DFT results

compound  system  method  remark  ΔE vs. AbBcA BcAaB stacking [meV per unit cell]  perpendicular distance between facing atomic planes of neighbouring layers [Å]
bilayer of α-In2Se3-type Al2Se3 (fourfold side up) on α-In2Se3-type Al2Se3 (fourfold side down) in AbBcA CaBbC stacking  stacking notation starts at the bottom, capitals mark anions  rev-vdW-DF2  not checked against measurements; sensitive to the choice of valence shells  10.58  3.268